DFT results

With r²SCAN+rVV10, we obtain for SbI3Br2Cl6 (P-1) an average QTAIM atomic volume of Sb of 12.3 Å³, an average QTAIM atomic volume of I of 38.4 Å³, an average QTAIM atomic volume of Br of 34.5 Å³ and an average QTAIM atomic volume of Cl of 31.0 Å³.

With r²SCAN, we obtain for ZrFeCo (Imma) an average QTAIM atomic volume of Zr of 14.1 Å³, an average QTAIM atomic volume of Fe of 14.2 Å³ and an average QTAIM atomic volume of Co of 15.0 Å³.

Calculations on ScNi15Ge4 (P4/mmm) with r²SCAN yield an average QTAIM atomic volume of Sc of 9.1 Å³, an average QTAIM atomic volume of Ni of 11.1 Å³ and an average QTAIM atomic volume of Ge of 12.4 Å³.

Calculations on tetragonal HfZr2P2 (No. 127) with r²SCAN yield an average QTAIM atomic volume of Hf of 17.6 Å³, an average QTAIM atomic volume of Zr of 14.6 Å³ and an average QTAIM atomic volume of P of 20.7 Å³.

With r²SCAN+rVV10, we obtain for monoclinic In6IBr5 (No. 12) an average QTAIM atomic volume of In of 29.7 Å³, an average QTAIM atomic volume of I of 47.1 Å³ and an average QTAIM atomic volume of Br of 36.3 Å³.

Calculations on monoclinic Sc3AsOS (No. 11) with r²SCAN yield an average QTAIM atomic volume of Sc of 12.4 Å³, an average QTAIM atomic volume of As of 33.4 Å³, an average QTAIM atomic volume of O of 12.4 Å³ and an average QTAIM atomic volume of S of 27.0 Å³.

Calculations on Sr3PtI3 (P21/m) with r²SCAN+rVV10 yield an average QTAIM atomic volume of Sr of 20.4 Å³, an average QTAIM atomic volume of Pt of 44.2 Å³ and an average QTAIM atomic volume of I of 53.5 Å³.

With r²SCAN+rVV10, we obtain for TlHg3Cl7 (C2/m) an average QTAIM atomic volume of Tl of 32.0 Å³, an average QTAIM atomic volume of Hg of 21.8 Å³ and an average QTAIM atomic volume of Cl of 27.9 Å³.